Simulation summary

r²SCAN run on rhombohedral Zn3As2 (zinc arsenide) (No. 148) finished: formation energy = -0.1 eV/atom; vs experiment: Zn3As2 (phase not stated): formation enthalpy = -32.2 kcal/mol (298 K)
r²SCAN run on hexagonal NbCrPt5 intermetallic (No. 191) finished: net magnetic moment = 0.0 μB/atom
r²SCAN run on monoclinic iron indium silicide FeIn2Si (No. 4) finished: density = 6.81 g/cm³, cohesive energy = 3.60 eV/atom, states at Fermi level = 0.42 per eV per atom
r2SCAN+rVV10 run on monoclinic CuCF6 (No. 4) finished: formation energy = -1.9 eV/atom
r2SCAN+U+rVV10 run on monoclinic Co2Sb2O5 (No. 14) finished: largest atomic moment = 2.48 μB, magnetisation = 0.00 T, lead of parallel spins over the best other order = -56 meV per magnetic atom
r²SCAN run on (331) cubic scandium ruthenium iridium silicide Sc6Ru8Ir8Si7 surface (No. 225) finished: surface energy = 2.2 J/m2
r²SCAN run on cubic mercury scandium sulfide HgSc2S4 (No. 227) finished: net magnetic moment = 0.0 μB/atom
r2SCAN+rVV10 run on orthorhombic RuTiTeO7 (No. 18) finished: formation energy = -1.8 eV/atom
r²SCAN run on PdHf2O6 (P21/c) finished: formation energy = -2.6 eV/atom
r2SCAN+rVV10 run on triclinic Mg2BiSe3F (No. 2) finished: formation energy = -1.6 eV/atom
r²SCAN run on tetragonal Be6P3N (No. 119) finished: volume = 12 Å³/atom
r²SCAN run on orthorhombic SnCa2SiTe6 (No. 62) finished: formation energy = -0.7 eV/atom
r2SCAN+U run on trigonal Rh4GaFeCu4O11 (No. 156) finished: calculated band gap = 0.9 eV
r²SCAN run on hexagonal calcium molybdenum phosphide CaMo3P (No. 187) finished: formation energy = 0.2 eV/atom
r²SCAN run on monoclinic Fe2Al9 intermetallic (No. 14) finished: volume = 15 Å³/atom
r²SCAN run on (151) monoclinic IrScNi2MgLi5O10 surface (No. 5) finished: surface energy = 1.1 J/m2